formula; symmetry; functional; net spin moment [μB per atom]
tetragonal Nb₂CoCu; P4/mmm, No. 123; r²SCAN; 0.48